Calculations on a 2D sheet of S4SnZr with r²SCAN yield an ionization potential (IP) of 6.94 eV. Calculations on BaSrZrTiO6 [Pmmm] (at 8 GPa) with PBE yield a unit-cell edge length a of 4.056 Å, a b-axis lattice constant of 5.689 Å, a c of 5.697 Å, a mass density of 5.811 g/cm^3, a nearest-neighbor distance averaged over all atoms of 2.151 Å and a minimum first-shell distance around Ti of 1.950 Å.